Calculated properties

Calculations on CdHgMgZnSe₄ [Aem2, orthorhombic] with PET-MAD-S 1.6 (machine-learned potential) yield a mean atomic volume of 26.8 A^3/atom. Calculations on Sr₂HfTiO₆ [I4/m, tetragonal] with PBE+U yield a mean atomic volume of 13.2 A^3/atom. Calculations on Bi₂TiAlO₆ [I4mm, tetragonal] with DFT (PBEsol) yield a mean atomic volume of 12.3 A^3/atom. With DFT (PBE), we obtain for CaZrPt₆ [P4/mmm, tetragonal] a mean atomic volume of 16.9 A^3/atom.